With r2SCAN+U, we obtain for K-jarosite (Fe3H6KO14S2) a computed band gap of 2.20 eV.